DFT results

- Ge3Si2C (#156): r2SCAN V/N 18 Å³ per atom